Calculated properties

At the PBEsol level, a sheet of Bi2InSbTe6 (+1% biaxial strain in its plane) (remark: doubtful) shows an ionization potential (IP) of 5.25 eV.
At the PBE level, Tl3AsS3 (R3m) shows a me* of 0.48 m0.
At the GFN1-xTB (tight binding) level, Ga4AlP3As2 (No. 8) shows a bulk modulus of 65 GPa.
At the LDA level, Hf2GaAl (Cmmm) (-1% biaxial strain in the (010) plane) (remark: doubtful) shows a Fermi velocity averaged over the Fermi surface of 4.542 10⁵ m/s.